## Y₂NiO₄ [No. 64]
PBE+U results
theoretical k-mesh bandgap (can be wider than the actual bandgap, values under 0.1 eV given as 0): 3.22 eV

## SrPdFeF₆ [No. 163]
r²SCAN results
theoretical k-mesh bandgap (can be wider than the actual bandgap, values under 0.1 eV given as 0): 0.00 eV

## SrTi₂V₂O₉ [No. 1]
PBE+U results
theoretical k-mesh bandgap (can be wider than the actual bandgap, values under 0.1 eV given as 0): 1.42 eV

## Sc3Rh4CoC2 [P4/mbm]
PBE results
theoretical k-mesh bandgap (can be wider than the actual bandgap, values under 0.1 eV given as 0): 0.00 eV

## Li2CoInF7 [Ima2]
PBE+U results
theoretical k-mesh bandgap (can be wider than the actual bandgap, values under 0.1 eV given as 0): 2.76 eV

## Gd₈Hf₂CuSb₅ [No. 97]
PBE+U results
theoretical k-mesh bandgap (can be wider than the actual bandgap, values under 0.1 eV given as 0): 0.00 eV

## TlFeMo₂O₈ [No. 164]
r²SCAN results
theoretical k-mesh bandgap (can be wider than the actual bandgap, values under 0.1 eV given as 0): 1.98 eV

## FeNbO₄ [No. 2]
PBE+U results
theoretical k-mesh bandgap (can be wider than the actual bandgap, values under 0.1 eV given as 0): 2.69 eV

## Nb₆Cr₈Co₈Ge₇ [No. 225]
PBE results
theoretical k-mesh bandgap (can be wider than the actual bandgap, values under 0.1 eV given as 0): 0.00 eV

## KFe₄F₁₃ [No. 82]
r²SCAN results
theoretical k-mesh bandgap (can be wider than the actual bandgap, values under 0.1 eV given as 0): 2.55 eV

## Ba2CoCrO5 [Ima2]
PBE+U results
theoretical k-mesh bandgap (can be wider than the actual bandgap, values under 0.1 eV given as 0): 1.02 eV

## Cs₂Ag₃FeO₄ [No. 72]
r²SCAN results
theoretical k-mesh bandgap (can be wider than the actual bandgap, values under 0.1 eV given as 0): 0.56 eV

## K₂Fe₂Si₂O₇ [No. 162]
r²SCAN results
theoretical k-mesh bandgap (can be wider than the actual bandgap, values under 0.1 eV given as 0): 0.18 eV

## Ca3Sc2Ni13 [R-3m]
PBE results
theoretical k-mesh bandgap (can be wider than the actual bandgap, values under 0.1 eV given as 0): 0.00 eV

## RbNiVO₄ [No. 62]
PBE+U results
theoretical k-mesh bandgap (can be wider than the actual bandgap, values under 0.1 eV given as 0): 3.09 eV

## Eu₂Zn₆Ge₃ [No. 189]
PBE+U results
theoretical k-mesh bandgap (can be wider than the actual bandgap, values under 0.1 eV given as 0): 0.00 eV

## Tm₄Fe₄Ge₇ [No. 42]
PBE results
remark: 4f levels left out
theoretical k-mesh bandgap (can be wider than the actual bandgap, values under 0.1 eV given as 0): 0.00 eV

## TlFeSi₃O₈ [No. 2]
PBE+U results
theoretical k-mesh bandgap (can be wider than the actual bandgap, values under 0.1 eV given as 0): 3.22 eV

## Gd₄NiIn₆Ga₆ [No. 229]
PBE+U results
theoretical k-mesh bandgap (can be wider than the actual bandgap, values under 0.1 eV given as 0): 0.00 eV

## NaCo₃O₂F₆ [No. 14]
PBE+U results
theoretical k-mesh bandgap (can be wider than the actual bandgap, values under 0.1 eV given as 0): 1.26 eV

## Na₃Li₅MnO₆ [No. 36]
PBE+U results
theoretical k-mesh bandgap (can be wider than the actual bandgap, values under 0.1 eV given as 0): 1.00 eV

## Cs₂KVF₇ [No. 127]
PBE+U results
theoretical k-mesh bandgap (can be wider than the actual bandgap, values under 0.1 eV given as 0): 1.99 eV

## NaMnSnO₄ [No. 63]
PBE+U results
theoretical k-mesh bandgap (can be wider than the actual bandgap, values under 0.1 eV given as 0): 0.00 eV

## ScMn₆Sn₄Ge₂ [No. 191]
PBE results
theoretical k-mesh bandgap (can be wider than the actual bandgap, values under 0.1 eV given as 0): 0.00 eV